Computed values

the dissociation of adsorbed SiH3CH3 into adsorbed CH3 and SiH3 on Si-terminated CoSi2(111) with 5.4 preadsorbed Co atoms per nm² (in-plane cell area 1.12 nm²) was studied in RPBE//rev-vdW-DF2 (remark: only an estimate, as no saddle converged; it binds differently on the clean surface), where its ETS(covered) − ETS(clean), both relative to the gas phase equals -2.30 eV.

Within optB88-vdW//rev-vdW-DF2, the reaction RhH(CO)4* → Rh(CO)4* + H* on Rh(111) precovered with 6.0 CO per nm² (1.01 nm² cell) (remark: the same calculation in rev-vdW-DF2 missed its lab check on clean surfaces' barriers; the layer rearranges into a higher form than its reference, and a lower one may exist; the clean surface was searched harder than the layer; it binds differently on the clean surface; the clean surface's value is doubtful) is found to have an ETS(covered) − ETS(clean), both relative to the gas phase of 0.57 eV.

Within optB88-vdW//rev-vdW-DF2, the reaction NH3* → NH2* + H* on Mo(110) precovered with 2.3 (EtCp) per nm² (1.75 nm² cell) (remark: the same calculation in rev-vdW-DF2 missed its lab check on clean surfaces' barriers; the clean surface's cell may differ in width) is found to have an ETS(covered) − ETS(clean), both relative to the gas phase of 0.38 eV.

Within rev-vdW-DF2, HCHO* → CH2* + O* on Ir(111) with 2.5 Me-amd per nm² (1.61 nm² cell, Me-amd: N,N'-dimethylacetamidinate) (remark: this method missed its lab check on clean surfaces' barriers; the clean surface's value is doubtful; the clean surface's cell may differ in width) is found to have an ETS(covered) − ETS(clean), both relative to the gas phase of 0.07 eV.